C3Hf2NV2 in C2/m by PBEsol -> mean density of states in a window of roughly ±0.4 eV centred on EF 0.394 states/eV per atom
Fe7Mn in Cmmm, (1 0 0) slab, 6.9 Å thin film by HSE06 -> theoretical Eg 0.00 eV
As3BrHg2 in C2/c, (1 0 0) slab, 8.0 Å thin film by HISS -> ionisation energy 5.81 eV
Al6Ni5Pt in Pmmm, neutral platinum-on-aluminum antisite (PtAl) (next to 6 Al, 6 Ni and 2 Pt), 24-atom host supercell by HSE06 -> mean density of states in a window of roughly ±0.4 eV centred on EF 0.329 states/eV per atom
Co2Ga5Hf in I4/mmm by PBEsol -> shear sound speed (polycrystalline) 2.838 km/s, Debye temperature derived from elastic moduli 389.6 K
GaLa3O in C2/m, neutral lanthanum vacancy (VLa) (15-fold site), 30-atom host supercell by BEEF-vdW -> mean density of states in a window of roughly ±0.4 eV centred on EF 1.008 states/eV per atom
Al2Cu2Ni, film, in (0001) orientation,, thickness ≈ 10 Å, indices referred to the ordered cell, Mn substituted for the outermost Al by HSE06 (remark: doubtful: the run may have ended in a false, metastable or unconverged electronic or spin state) -> workfunction 4.14 eV
C4Mo2NbTi in P-1, neutral niobium-on-molybdenum antisite (NbMo), 32-atom host supercell by rev-vdW-DF2 -> mean density of states in a window of roughly ±0.4 eV centred on EF 0.327 states/eV per atom